Simulation summary

Within LC-ωPBE, Cu6SnMoS8 (F-43m) is found to have a calculated band-gap energy of 6.47 eV.
Within HISS, Ag₄SnSiS₆ (Cm) is found to have a calculated band-gap energy of 1.49 eV.
HfNbW₂Si₂ (Amm2) was studied in HISS, where its calculated band-gap energy equals 0.00 eV.
Within vdW-DF3-opt1, Ga2TeS (P-6m2) (P3m1 order with 0% unlike pairs) is found to have a calculated band-gap energy of 0.41 eV.
Within HSE06+D3, C4H8N2O2Se (P-1) (at 3 GPa) is found to have a calculated band-gap energy of 3.09 eV.
BAl₂Sb₂As (P3m1) was studied in r2SCAN-L, where its calculated band-gap energy equals 0.00 eV.
PbMg₂Zn₂SeTe₄ (Cm) (in the HgMg₂Zn₂SeTe₄ lattice) was studied in HSE, where its calculated band-gap energy equals 1.45 eV.
Within TM, FrKAlAgCl₆ (F-43m) is found to have a calculated band-gap energy of 2.48 eV.
C₂₀H₁₄S₂ (P2₁/c) (under 2 GPa pressure) was studied in DD-RSH-CAM, where its calculated band-gap energy equals 2.29 eV.
W₂MnPtNi₂ (P4mm) ((100) plane strained biaxially by +1.6%, remaining dimensions unchanged) was studied in HSE, where its calculated band-gap energy equals 0.00 eV.
Within optB88-vdW, VW₃Se₅Te₃ (P3m1) is found to have a calculated band-gap energy of 0.00 eV.
Within LAK, CsScS₂ (P6₃/mmc) is found to have a calculated band-gap energy of 2.29 eV.